Crystal	Space group	Theory	Result
Eu₂BaSiO₅	#140	r²SCAN	cell volume per atom 14.7 Å³/atom
BiCd₂O₆As	#36	HSE06	calculated min. direct gap 3.75 eV